Simulation summary

Compound & Symmetry & Case & Functional & Remark & Result & measured \\
\hline
IrSiS & P2$_{1}$/c, no. 14 & hole transport & HSE06 + spin-orbit coupling & - & thermoelectric power (TEP) at 600 K with doping of 1e+18 per cubic centimetre 622 μV/K; thermoelectric power (TEP) at 600 K with doping of 1e+19 per cubic centimetre 426 μV/K; thermoelectric power (TEP) at 600 K with doping of 1e+20 per cubic centimetre 252 μV/K; thermoelectric power (TEP) at 600 K with doping of 1e+21 per cubic centimetre 118 μV/K & - \\
BaCu2SnS4 & C2 & holes & r²SCAN + spin-orbit coupling & The undoped crystal's own electrons and holes change the coefficient by 10 μV/K or more up to 10¹⁸ per cm³ at 900 K, and the second set's often at heavier doping and lower temperature too. Those values hang on the gap, and on giving electrons and holes the same relaxation time. r2SCAN usually makes a gap too narrow. HSE06 gives these bands a gap of 2.13 eV & thermoelectric power (TEP) at 600 K with doping of 1e+18 per cubic centimetre 750 μV/K; thermoelectric power (TEP) at 600 K with doping of 1e+19 per cubic centimetre 551 μV/K; thermoelectric power (TEP) at 600 K with doping of 1e+20 per cubic centimetre 354 μV/K; thermoelectric power (TEP) at 600 K with doping of 1e+21 per cubic centimetre 164 μV/K & - \\
CuFeP$_{2}$O$_{7}$ & P1, no. 1 & - & PBEsol+U & without LO-TO splitting & highest-frequency Γ mode without LO–TO splitting 1080 cm⁻¹ & - \\
Sr4MoO6 & C2/c & - & r²SCAN+U & - & nearest-neighbour Mo–O distance 2.04 Å; nearest-neighbour Sr–O distance 2.46 Å & - \\
Ni$_{7}$PdSi$_{8}$ & P$\bar{1}$, no. 2 & - & r2SCAN & - & phonon contribution to the Helmholtz free energy (T = 50 K) 47 meV atom⁻¹; phonon contribution to the Helmholtz free energy (T = 100 K) 46 meV atom⁻¹; phonon contribution to the Helmholtz free energy (T = 200 K) 35 meV atom⁻¹; phonon contribution to the Helmholtz free energy (T = 298 K) 15 meV atom⁻¹; phonon contribution to the Helmholtz free energy (T = 600 K) -87 meV atom⁻¹; phonon contribution to the Helmholtz free energy (T = 1000 K) -280 meV atom⁻¹ & - \\
Ba$_{2}$CoF$_{6}$ & I4/mmm, no. 139 & - & r²SCAN+U & without LO-TO splitting & highest-frequency Γ mode without LO–TO splitting 479 cm⁻¹ & - \\
SrCaCuO3 & Imm2 & - & r²SCAN and HSE06 & - & ω$_{LO}$,max 660 cm⁻¹ & - \\
As$_{2}$TeSe$_{2}$ & R$\bar{3}$m, no. 166 & electron transport & HSE06 + spin-orbit coupling & - & thermoelectric power (TEP) at 300 K with doping of 1e+18 per cubic centimetre -346 μV/K; thermoelectric power (TEP) at 300 K with doping of 1e+19 per cubic centimetre -165 μV/K; thermoelectric power (TEP) at 300 K with doping of 1e+20 per cubic centimetre -72 μV/K; thermoelectric power (TEP) at 300 K with doping of 1e+21 per cubic centimetre -31 μV/K & - \\
Ba$_{2}$MgS$_{3}$ & Pnma, no. 62 & - & r²SCAN+rVV10 & - & heat capacity per unit mass at constant volume and 298 K 0.352 J/g·K & - \\
SnTa$_{2}$O$_{6}$ & C2/c, no. 15 & - & HSE06 & - & high-frequency relative permittivity 5.21; refractive index (RI) 2.28; birefringence Δn 0.167; electronic zero-frequency reflectivity R(0) 0.153; electronic polarizability α$_{e}$ 16.3 Å³ per formula unit & refractive index 2.388 (at 589 nm, least principal value) \\
X1 phase Y$_{2}$SiO$_{5}$ & - & - & r2SCAN & - & temperature derivative of the valence band maximum energy at 300 K without thermal expansion 0.53 meV/K; zero-point renormalization of the valence band maximum at fixed lattice parameters 399 meV; fixed-lattice ΔE$_{VBM}$(300 K) 482 meV & - \\
Nd$_{4}$Cu$_{2}$O$_{7}$ & C2/m, no. 12 & absolute temperature 300 K & r2SCAN & - & frequency at 50% cumulative lattice thermal conductivity for 100 nm grains 106 cm⁻¹; frequency at 90% cumulative lattice thermal conductivity for 100 nm grains 426 cm⁻¹ & - \\
Rb$_{2}$ZrF$_{6}$ & P$\bar{3}$m1, no. 164 & electron transport & HSE06 + spin-orbit coupling & The electrons are so heavy that they may hop rather than move in bands, which the calculation assumes & thermoelectric power (TEP) at 300 K with doping of 1e+18 per cubic centimetre -702 μV/K; thermoelectric power (TEP) at 300 K with doping of 1e+19 per cubic centimetre -505 μV/K; thermoelectric power (TEP) at 300 K with doping of 1e+20 per cubic centimetre -312 μV/K; thermoelectric power (TEP) at 300 K with doping of 1e+21 per cubic centimetre -150 μV/K & - \\
La$_{2}$NiO$_{4}$ & P4$_{2}$/ncm, no. 138 & - & PBEsol+U & - & high-frequency relative permittivity 5.33; ionic part of the relative permittivity 19.9; refractive index (RI) 2.31; birefringence Δn 0.072; electronic zero-frequency reflectivity R(0) 0.156; electronic polarizability α$_{e}$ 13.3 Å³ per formula unit & - \\
MgInGaSe$_{4}$ & I$\bar{4}$, no. 82 & - & r²SCAN+rVV10 & - & heat capacity per unit mass at constant volume and 298 K 0.313 J/g·K & - \\
Ag$_{2}$CdSiTe$_{3}$Se & Cm, no. 8 & - & r²SCAN+rVV10 & - & energy above the convex hull 41 meV atom⁻¹; cohesive energy per atom 3.07 eV atom⁻¹; density 5.77 g/cm³; formation energy with SOC -0.223 eV atom⁻¹ & - \\